Crystal, Symmetry, Functional, Remark, "Energy of mixing ΔE_mix (reference states: Ag₂HgGeTe₄ and Ag₂HgGeS₄, both in space group I4̄) [meV per atom]"
Ag2HgGeTe3S, P1, PBE0, doubtful: it includes the strain energy of another functional's geometry, 16.82